Simulation summary

Task: estimate the VASP (HSE06, coarse mesh) result for GaSb at a strain of +0.3%.
Answer: bimolecular recombination coefficient B 1.56 10⁻¹⁰ cm³/s, log10 of the direct electron-electron-hole Auger recombination coefficient -29.84 cm⁶/s, log10(direct Auger coefficient C$_{p}$) -28.81 cm⁶/s and lower of the Γ–X and Γ–L valley separations 0.201 eV